Calculations on Ti-site P at the (113) twin boundary in the C54 phase of TiSi2 (area per solute 0.72 nm², axis convention a < b < c) with PBEsol (remark: not checked against measurements; the solute relaxes over 1 Å off that site) yield a solute segregation energy to the energetically preferred site from a substitutional site in bulk TiSi2 (negative if bound) of -2.39 eV.